[DFT-PBEsol] YSc3In2N6 (P3m1): unit-cell parameter a = 3.259 Å, c-axis length = 15.82 Å, volumetric mass density = 6.133 g/cm³, average nearest-neighbour interatomic distance = 2.282 Å
[HISS] RhPtNiAl3 (P3m1), -1.5% biaxial strain in the (0001) plane: calculated band gap = 0.00 eV